trigonal Ca3 O9 Ti1 Zr2 (space group #158) / hybrid DFT (HSE06) / calculated direct gap E_g^dir 5.22 eV
rhombohedral B1 H1 O2 (space group #146) / hybrid DFT (HSE06) / calculated direct gap E_g^dir 8.76 eV
trigonal I6 K2 Th1 (space group #162) / hybrid DFT (HSE06) / calculated direct gap E_g^dir 4.34 eV
cubic Rb1 Sb1 Te2 (space group #227) / r2SCAN+rVV10 / calculated direct gap E_g^dir 1.05 eV